a-InGaZnO4 surface, OH coverage 6.9 nm⁻², reaction O-TiCl3* + H2O → O-TiCl2(OH)* + HCl (co-reactant's ligand exchange; following O-H* + TiCl4 → O-TiCl3* + HCl; the grafted Ti is bonded to one O and one OH of the surface), 1.16 nm² slab cell
functional: transition-state theory on r2SCAN+rVV10
remark: this method missed its lab check on barriers; one patch of a glass that a learned potential made; the products lie above the transition state
log10 of the rate constant of crossing the barrier in s⁻¹ (from the adsorbed state, 400 °C): 7.9